Calculated properties

Li2RhIn in F-43m by r2SCAN => vibrational free energy (50 K) 41 meV/atom, vibrational free energy (100 K) 38 meV/atom, vibrational free energy (200 K) 22 meV/atom, vibrational free energy (298 K) -4 meV/atom, vibrational free energy (600 K) -123 meV/atom, vibrational free energy (1000 K) -339 meV/atom
La$_2$Ti$_4$O$_{11}$ in C2/c by r2SCAN => vibrational free energy (50 K) 68 meV/atom, vibrational free energy (100 K) 66 meV/atom, vibrational free energy (200 K) 57 meV/atom, vibrational free energy (298 K) 41 meV/atom, vibrational free energy (600 K) -43 meV/atom, vibrational free energy (1000 K) -211 meV/atom
CaVTeO6 in P-31c by r2SCAN => vibrational free energy (50 K) 72 meV/atom, vibrational free energy (100 K) 70 meV/atom, vibrational free energy (200 K) 62 meV/atom, vibrational free energy (298 K) 47 meV/atom, vibrational free energy (600 K) -35 meV/atom, vibrational free energy (1000 K) -197 meV/atom
CuMnP$_2$S$_6$ in C2 by r²SCAN+rVV10 => vibrational free energy (50 K) 46 meV/atom, vibrational free energy (100 K) 43 meV/atom, vibrational free energy (200 K) 27 meV/atom, vibrational free energy (298 K) 3 meV/atom, vibrational free energy (600 K) -113 meV/atom, vibrational free energy (1000 K) -324 meV/atom
Sr2MgP2 in Cmc21 by r²SCAN+rVV10 => vibrational free energy (50 K) 34 meV/atom, vibrational free energy (100 K) 31 meV/atom, vibrational free energy (200 K) 13 meV/atom, vibrational free energy (298 K) -15 meV/atom, vibrational free energy (600 K) -142 meV/atom, vibrational free energy (1000 K) -371 meV/atom
B$_8$O in Cm by r2SCAN => vibrational free energy (50 K) 138 meV/atom, vibrational free energy (100 K) 138 meV/atom, vibrational free energy (200 K) 136 meV/atom, vibrational free energy (298 K) 133 meV/atom, vibrational free energy (600 K) 100 meV/atom, vibrational free energy (1000 K) 11 meV/atom
LaMnSbO6 in P312 by r²SCAN+U => vibrational free energy (50 K) 70 meV/atom, vibrational free energy (100 K) 69 meV/atom, vibrational free energy (200 K) 60 meV/atom, vibrational free energy (298 K) 44 meV/atom, vibrational free energy (600 K) -39 meV/atom, vibrational free energy (1000 K) -204 meV/atom
L10 PdZn in P4/mmm by r2SCAN => vibrational free energy (50 K) 27 meV/atom, vibrational free energy (100 K) 22 meV/atom, vibrational free energy (200 K) 2 meV/atom, vibrational free energy (298 K) -30 meV/atom, vibrational free energy (600 K) -172 meV/atom, vibrational free energy (1000 K) -420 meV/atom
MnVSbO$_6$ in Pbcn by r²SCAN+U => vibrational free energy (50 K) 74 meV/atom, vibrational free energy (100 K) 73 meV/atom, vibrational free energy (200 K) 66 meV/atom, vibrational free energy (298 K) 52 meV/atom, vibrational free energy (600 K) -25 meV/atom, vibrational free energy (1000 K) -182 meV/atom
Lu2O2(O2) in C2/m by r2SCAN => vibrational free energy (50 K) 63 meV/atom, vibrational free energy (100 K) 62 meV/atom, vibrational free energy (200 K) 52 meV/atom, vibrational free energy (298 K) 35 meV/atom, vibrational free energy (600 K) -55 meV/atom, vibrational free energy (1000 K) -229 meV/atom
olivine-type Mg$_2$SiS$_4$ by r2SCAN => vibrational free energy (50 K) 49 meV/atom, vibrational free energy (100 K) 48 meV/atom, vibrational free energy (200 K) 36 meV/atom, vibrational free energy (298 K) 16 meV/atom, vibrational free energy (600 K) -87 meV/atom, vibrational free energy (1000 K) -280 meV/atom
Ba3Sn2 in P43212 by r2SCAN => vibrational free energy (50 K) 12 meV/atom, vibrational free energy (100 K) 2 meV/atom, vibrational free energy (200 K) -34 meV/atom, vibrational free energy (298 K) -82 meV/atom, vibrational free energy (600 K) -273 meV/atom, vibrational free energy (1000 K) -588 meV/atom
RaFe2Se4 in I4/m by r²SCAN+rVV10 => vibrational free energy (50 K) 26 meV/atom, vibrational free energy (100 K) 19 meV/atom, vibrational free energy (200 K) -7 meV/atom, vibrational free energy (298 K) -43 meV/atom, vibrational free energy (600 K) -199 meV/atom, vibrational free energy (1000 K) -465 meV/atom
V7S8 in P-1 by r2SCAN => vibrational free energy (50 K) 45 meV/atom, vibrational free energy (100 K) 44 meV/atom, vibrational free energy (200 K) 33 meV/atom, vibrational free energy (298 K) 12 meV/atom, vibrational free energy (600 K) -91 meV/atom, vibrational free energy (1000 K) -287 meV/atom
LiScP$_2$O$_7$ in P2$_1$ by r2SCAN => vibrational free energy (50 K) 94 meV/atom, vibrational free energy (100 K) 93 meV/atom, vibrational free energy (200 K) 87 meV/atom, vibrational free energy (298 K) 74 meV/atom, vibrational free energy (600 K) 5 meV/atom, vibrational free energy (1000 K) -138 meV/atom
Cs2U2O7 in C2/m by r2SCAN => vibrational free energy (50 K) 49 meV/atom, vibrational free energy (100 K) 45 meV/atom, vibrational free energy (200 K) 27 meV/atom, vibrational free energy (298 K) 0.0 meV/atom, vibrational free energy (600 K) -122 meV/atom, vibrational free energy (1000 K) -340 meV/atom
RbSbO$_2$ in C2/c by r2SCAN => vibrational free energy (50 K) 46 meV/atom, vibrational free energy (100 K) 41 meV/atom, vibrational free energy (200 K) 22 meV/atom, vibrational free energy (298 K) -6 meV/atom, vibrational free energy (600 K) -131 meV/atom, vibrational free energy (1000 K) -355 meV/atom
AuAlSe$_2$ in Ibam by r²SCAN+rVV10 => vibrational free energy (50 K) 31 meV/atom, vibrational free energy (100 K) 25 meV/atom, vibrational free energy (200 K) 1 meV/atom, vibrational free energy (298 K) -33 meV/atom, vibrational free energy (600 K) -180 meV/atom, vibrational free energy (1000 K) -434 meV/atom
Ti2Sn in P63/mmc by r2SCAN => vibrational free energy (50 K) 34 meV/atom, vibrational free energy (100 K) 31 meV/atom, vibrational free energy (200 K) 15 meV/atom, vibrational free energy (298 K) -12 meV/atom, vibrational free energy (600 K) -137 meV/atom, vibrational free energy (1000 K) -361 meV/atom
Li2Pt(OH)6 in P-3 by r²SCAN+rVV10 => vibrational free energy (50 K) 170 meV/atom, vibrational free energy (100 K) 170 meV/atom, vibrational free energy (200 K) 164 meV/atom, vibrational free energy (298 K) 154 meV/atom, vibrational free energy (600 K) 97 meV/atom, vibrational free energy (1000 K) -24 meV/atom
LiAlSiO$_4$·H$_2$O in Pna2$_1$ by r2SCAN => vibrational free energy (50 K) 136 meV/atom, vibrational free energy (100 K) 135 meV/atom, vibrational free energy (200 K) 129 meV/atom, vibrational free energy (298 K) 117 meV/atom, vibrational free energy (600 K) 54 meV/atom, vibrational free energy (1000 K) -76 meV/atom
Bi$_2$ScInO$_6$ in R3 by r2SCAN => vibrational free energy (50 K) 53 meV/atom, vibrational free energy (100 K) 51 meV/atom, vibrational free energy (200 K) 38 meV/atom, vibrational free energy (298 K) 17 meV/atom, vibrational free energy (600 K) -86 meV/atom, vibrational free energy (1000 K) -280 meV/atom
LiGaSe$_2$ in Pna2$_1$ by r2SCAN => vibrational free energy (50 K) 36 meV/atom, vibrational free energy (100 K) 32 meV/atom, vibrational free energy (200 K) 13 meV/atom, vibrational free energy (298 K) -16 meV/atom, vibrational free energy (600 K) -146 meV/atom, vibrational free energy (1000 K) -377 meV/atom
EuZrS$_3$ in Pnma by r2SCAN => vibrational free energy (50 K) 33 meV/atom, vibrational free energy (100 K) 29 meV/atom, vibrational free energy (200 K) 10 meV/atom, vibrational free energy (298 K) -20 meV/atom, vibrational free energy (600 K) -152 meV/atom, vibrational free energy (1000 K) -388 meV/atom